ordered Ge0.5Si2.5N4 [Pm], neutral nitrogen vacancy defect (site 5 of 8), periodic cell with 28 atoms by hybrid DFT (HSE06) (remark: doubtful) => net spin moment of the cell 0.000 μB, largest spin moment on one atom 0.000 μB
Hf2 O6 Ti1 [C222], substitutional silver impurity at the hafnium site, 25% Ag doping by DFT-PBEsol => net spin moment of the cell 1 μB, largest spin moment on one atom 0.206 μB